electron ionization of gaseous Al(NH2)3 with neutral loss of Al(NH2)2 to leave NH2⁺ and 2 free electrons
functional: CCSD(T)//ωB97X-D3(BJ)
remark: not checked against measurements
0 K thermochemical threshold energy: 15.73 eV

Si-I, complex of the O interstitial and substitutional C, charge 0, Cs symmetry, local vibrational mode: the 3rd highest of 5
functional: r2SCAN
fraction of the mode's kinetic energy localized on the defect's C atom: 0.72
fractional contribution to the mode kinetic energy from a Si neighbour 1.61 Å away from the O of the defect: 0.15
fractional contribution to the mode kinetic energy from a Si neighbour 1.97 Å away from the C of the defect: 0.04
fractional contribution to the mode kinetic energy from a Si neighbour 1.63 Å away from the O of the defect: 0.03
angle of the mode eigenvector to a ⟨100⟩ axis at the defect's carbon atom: 9 deg

baddeleyite (ZrO2), interstitial Ru (Ru_i) diffusion, path: the lowest for long-range travel along one line, charge +4
functional: HSE06
remark: not checked against measurements
migration energy: 3.00 eV

bare molybdenum(110), reaction toluidine → C7H8N* + H* (by C-H scission; toluidine = p-toluidine), cell footprint 1.12 nm², gas pressure set to 10 Pa
functional: transition-state theory on r2SCAN+rVV10
remark: this method missed its lab check on sticking probabilities
log10 of the net rate per site in s⁻¹ at 150 °C, ignoring competing reactions: 4.4
log10 of the net rate per site in s⁻¹ at 250 °C, ignoring competing reactions: 4.3
log10 of the net rate per site in s⁻¹ at 350 °C, ignoring competing reactions: 4.3
log10 of the net rate per site in s⁻¹ at 450 °C, ignoring competing reactions: 4.3

Cl_O in amorphous Ga-Zn oxide (Ga:Zn = 1:5), on the site of a host O formerly bound to Zn (1.96 Å), Zn (2.00 Å), Zn (2.02 Å) and Zn (2.03 Å)
functional: HSE06
remark: a learned potential made the glass; not checked against measurements; one site in one model
V_O filling energy per ½Cl2 (charge 0 vacant, +1 occupied, ε_F at the CBM, negative if energy is released): -2.06 eV
V_O filling energy per ½Cl2 (charge +2 vacant, +1 occupied, ε_F at the CBM, negative if energy is released): -3.27 eV

Al/Ta co-doped tetragonal HfO2 (P42/nmc) with 12.5% Al and 12.5% Ta on the cation sites, stress-free, Hf24Al4Ta4O64 SQS supercell, one configuration
functional: r2SCAN+rVV10
remark: not checked against measurements; the tetragonal cell is distorted, and is tetragonal only on average
Hill-averaged bulk modulus: 177 GPa
shear modulus G (VRH): 56 GPa

gaseous IrCp(CO)(NMe3), name: carbonyl(cyclopentadienyl)(trimethylamine)iridium
functional: ωB97X-D3(BJ)
zero point energy (ZPE): 5.942 eV

Mo(NtBu)2(NMe2)2 adsorbed on amorphous SiO2 with 4.1 Si-CH3 per nm², associative (non-dissociative) adsorption at 0.34 nm⁻²
functional: r2SCAN+rVV10
remark: not checked against measurements; one small patch, and a learned potential made the glass
adsorption energy, negative when adsorption is favourable: -0.84 eV

aluminum oxide Al2O3 in R-3c, (10-11) surface, corundum structure, 15.7 Å thick slab, O-terminated on both sides, relaxed (1×1) surface cell, cleaved between atomic planes 0.44 Å apart, O atom 0.82 Å below the topmost atom
functional: r2SCAN
out-of-plane displacement Δz from the bulk site (positive outward): 0.07 angstrom
in-plane displacement from the bulk position: 0.24 angstrom
q_Bader: -1.66 e
closest O-Al contact: 1.768 angstrom

the Σ11 (113)[1-10] symmetric tilt grain boundary in fluorite NiSi2
functional: r2SCAN
largest interstitial site radius, taken to the nearest atomic centre rather than the atom's surface: 2.31 angstrom

amorphous indium gallium zinc oxide with an atomic ratio of In:Ga:Zn = 1:3:6, interstitial H (charge 0; as H on metal; nearest metals Zn at 1.7 Å, Zn at 1.7 Å, Ga at 2.5 Å, Zn at 2.9 Å and In at 3.4 Å)
functional: HSE06 on r2SCAN geometries
remark: not checked against measurements; a learned potential made the glass; the structure isn't a minimum in HSE06; this form is never the stable one in HSE06
standard deviation σ of the entire In, Ga and H hyperfine pattern in ESR: 15.6 mT
second-moment width √M_2 of the full In, Ga and H ESR hyperfine envelope omitting the nucleus with the largest share of M_2: 2.7 mT
participation ratio P of the spin distribution (~150-atom cell, whole cell = 1): 0.049

gas-phase reaction Ti(iPr)4 → Ti(iPr)3 + iPr
functional: CCSD(T)//PBE0-D3(BJ)
bond dissociation enthalpy (BDE) at 298 K: 253.2 kJ/mol